Simulation summary

AlP (space group F4̄3m), Sb on Al's site at the intrinsic stacking fault on (111), q = 0 / r²SCAN (VASP) / relaxation volume at a bulk-like site far from the fault plane 16.4 Å3